{"formula": "a-HfO2 with OH coverage of 6.7 nm⁻²", "case": "surface Hf atom (bonded to 6 O; 1.7 Å below the adsorbate-free surface's top heavy atom) beside the adsorbed product of the step O-H* + O-Hf(NEtMe)3* → (O)2Hf(NEtMe)2* + HNEtMe (earlier: Hf(NEtMe)4 binds at O-H and loses NEtMe as HNEtMe), adsorbate coverage of 0.84 per nm²", "xc": "r2SCAN ΔSCF on r2SCAN+rVV10 geometries", "remark": "its lab check passed, but had no case like this; one small patch, and a learned potential made the glass; its calibration, in a metal, may not carry over; the product may have lower forms; less sure for a transition metal in a compound", "Hf 4f7/2 binding energy (referenced to the vacuum level of the adsorbate-free surface, calibrated to one measured line) [eV]": 20.49}